Task: estimate the DFT (r2SCAN) result for a Zn atom (bonded to 4 O at 1.87 to 2.06 Å) in amorphous In-Ga-Zn oxide (In:Ga:Zn = 3:1:1) (defect-free, quenched sample 5) (remark: such values missed their lab check; a learned potential made the glass).
Answer: ⁶⁷Zn quadrupole coupling constant (C_Q) 29.8 MHz and EFG asymmetry parameter η 0.77